DFT results

transition-state theory on HSE06-D3(BJ) on r2SCAN+rVV10 geometries gives a lone HCl molecule on substrate-free graphene with a C6 ring vacancy whose 6 perimeter carbon sites are occupied by nitrogen (remark: not checked against measurements; rough, by a factor of ten or more; no tunnelling) a log10 of the rate of crossing the barrier through the sheet in s⁻¹ (per opening, from the gas at 1 bar, 25 °C) of -7.2 and a log10 of the rate of crossing the barrier through the sheet in s⁻¹ (per opening, from the gas at 1 bar, 400 °C) of -0.6.